| Compound | Space group | Theory | E_f [eV per atom] |
|---|---|---|---|
| CaCoY₂ | C2/m | DFT (r2SCAN) | -0.01 |